* SrZrCu₁₀ (Pmmm, #47): DFT-HSE06 average DOS within approximately ±0.4 eV of the Fermi level 0.405 states/eV per atom